Formula; Symmetry; Method; Result
Li2SnS3; C2/c; r²SCAN's bands fitted to HSE06's (with spin-orbit coupling); E_CBM − E_VBM of the bands used (HSE06+SOC) 2.30 eV
Zn3Se2S; Cc; Boltzmann equation in r²SCAN; "ratio of largest to smallest principal lattice thermal conductivity at 300 K from the phonon Boltzmann equation at the r²SCAN level 1.13; minimum over directions of the lattice thermal conductivity κl at 300 K from r2SCAN Boltzmann transport 13.85 W/mK; average relative linewidth ⟨Γ/ω⟩ at 300 K from the r2SCAN phonon Boltzmann equation 1.22 %; mean κ_lat at T = 300 K obtained by solving the phonon Boltzmann equation with r2SCAN force constants 14.68 W/mK"
antiperovskite Mn3SnN; -; r2SCAN; "shear modulus of elasticity 59 GPa; elastic modulus 145 GPa"
Y2Pt3Ge5; Cmc21; r²SCAN with the coupling to phonons; γ (r2SCAN) 8.77 mJ/(mol K²)